Calculated properties

## ordered Sn<sub>0.5</sub>Si<sub>0.5</sub>O<sub>2</sub> [I4<sub>1</sub>/amd], (110) facet, 9.3 Å film
GGA-PBEsol results
remark: doubtful: it includes the strain energy of another functional's geometry
E<sub>surf</sub>: 1.18 J m⁻²

## rock-salt InN [Fm-3m], (110) surface, 11.5 Å film
optB86b-vdW results
remark: doubtful: it includes the strain energy of another functional's geometry
E<sub>surf</sub>: 1.76 J m⁻²

## RuCoGeSi [P2<sub>1</sub>], (100) facet, 4.6 Å film
r²SCAN results
remark: doubtful: it includes the strain energy of another functional's geometry
E<sub>surf</sub>: 2.11 J m⁻²

## Zn<sub>3</sub>O<sub>2</sub>S [Imm2], (100) facet, 7.0 Å film
MACE-MPA-0 (machine-learned potential) results
E<sub>surf</sub>: 0.52 J m⁻²

## Mo<sub>3</sub>Ge<sub>2</sub>Si<sub>4</sub> [C2/m], (001) facet, 12.4 Å film
PET-OMat-S (machine-learned potential) results
E<sub>surf</sub>: 1.65 J m⁻²

## SnGeTe2 [Cm], (010) surface, 8.6 Å film
LDA results
remark: doubtful: it includes the strain energy of another functional's geometry
E<sub>surf</sub>: 0.46 J m⁻²

## ScCd3 [P63/mmc], (0001) surface, 12.0 Å film
GGA-PBEsol results
E<sub>surf</sub>: 0.93 J m⁻²

## BePdF<sub>6</sub> [R-3], (11-20) facet, 7.2 Å film
LDA results
remark: doubtful: it includes the strain energy of another functional's geometry
E<sub>surf</sub>: 0.75 J m⁻²